Simulation summary

When an O atom (bonded to 2 Ga and 2 Zn; 3.20 Å from the defect) at an O vacancy holding one H (charge +1; as H on metal; the missing O was bonded to 1 Ga and 3 Zn; nearest metals Ga at 1.8 Å, Zn at 2.1 Å, Zn at 2.3 Å, Zn at 2.8 Å and Zn at 2.9 Å) in a-InGaZnO4 cooled at a rate of 270 × 10¹² K/s is calculated with r2SCAN (remark: not checked against measurements; a learned potential made the glass; without the cell's charged background, about 0.2 eV higher per unit of positive charge; with the core hole its sign may differ), the O 1s binding energy shift without final-state effects, relative to the O average in the defect-free film is 0.20 eV and the O 1s BE shift (initial state only, same atom, defective minus pristine) is 0.15 eV.
When an O atom (bonded to 2 In and 1 Ga; to 3 In and 1 Ga without the defect; 3.33 Å from the defect) at an O vacancy holding one H (charge -1; as H on metal; the missing O was bonded to 3 In and 1 Ga; nearest metals In at 1.6 Å, In at 1.7 Å, In at 2.5 Å, In at 3.3 Å and In at 3.4 Å) in non-crystalline In–Ga–Zn oxide with [In]:[Ga]:[Zn] = 4:1:1 is calculated with r2SCAN (remark: not checked against measurements; a learned potential made the glass; it may ionize in a larger cell; metals trap two of the electrons, and in HSE06 such forms are almost never as stable as charge +1; without the cell's charged background, about 0.2 eV higher per unit of positive charge; with the core hole its sign may differ), the O 1s binding energy shift without final-state effects, relative to the O average in the defect-free film is -0.28 eV and the O 1s BE shift (initial state only, same atom, defective minus pristine) is -0.40 eV.